First-principles data

formula; space group; functional; calculated least direct gap [eV]
LiSrSb; Pnma; HSE06; 1.16
Li2BrO2(ClO2); No. 8; HSE06; 4.22